DFT results

reconstructed bare β-Si₃N₄(0001), recoil ejection of Si from the surface, kick 50° from the outward normal at a random open azimuth to the Si atom, which has 3 Si-N bonds to the surface and lies 0.66 Å below the highest atom, 1.50 nm² cell at 0 K, one trajectory after a recoil of 22.33 eV, the departing fragment being the kicked atoms with any ligands that hung on them, less any that have broken away by r²SCAN molecular dynamics → μ of the departing fragment within its integration spheres at 6.87 fs 0.00 μ_B, μ of the departing fragment within its integration spheres at 13.76 fs 0.19 μ_B, μ of the departing fragment within its integration spheres at 19.99 fs 0.04 μ_B, μ of the departing fragment within its integration spheres at 26.7 fs 0.01 μ_B, μ of the departing fragment within its integration spheres at 34.34 fs 0.05 μ_B, μ of the departing fragment within its integration spheres at 45.14 fs 0.09 μ_B
Si₀.₅Ge₀.₅(100)-(2×1) with one H per dimer atom plus 3.3 additional O per nm², recoil ejection of SiO2 from the surface, Si at z_top − 2.69 Å (z_top = highest atom), SiO₂ kicked as one unit along the outward normal with its shared ligands, bonded to the surface via 1 Si-Ge, 1 Si-O and 2 O-Si, A = 1.22 nm², T = 0 K, 16.15 eV recoil, single trajectory, fragment = kicked atoms + ligands that went with them − any that came off by r²SCAN molecular dynamics → μ of the departing fragment within its integration spheres at 83.02 fs 0.36 μ_B, μ of the departing fragment within its integration spheres at 100.85 fs 0.40 μ_B, μ of the departing fragment within its integration spheres at 123.35 fs 0.47 μ_B, μ of the departing fragment within its integration spheres at 157.85 fs 0.01 μ_B